Calculated properties

Within r2SCAN with semicore states, a Ga atom (bonded to 4 O at 1.81 to 1.89 Å) in low-density amorphous InGaZnO₄ (5.53 g/cm³) (defect-free quenched configuration #7) (remark: such values missed their lab check; a learned potential made the glass) is found to have a ⁷¹Ga quadrupole coupling C_Q (eQV_zz/h) of -15.3 MHz.